[AM05] Cs2CdNiF6 in Fm-3m (remark: not the ground state; doubtful: it includes the strain energy of another functional's geometry): heat of formation = -2.20 eV atom⁻¹
[DFT-LDA] ScMoO2 in R-3m (remark: doubtful: it includes the strain energy of another functional's geometry): heat of formation = -2.41 eV atom⁻¹